Calculated properties

| compound | symmetry | system | theory | electron affinity [eV] |
|---|---|---|---|---|
| In₃PAsSb(1 0 0) | No. 44 | slab thickness = 4.4 Å | DFT-HSE06 | 3.45 |